First-principles data

1. tetragonal GaIrLa (I41md): PBEsol with the coupling to phonons Sommerfeld coefficient γ 7.95 mJ/(mol K²)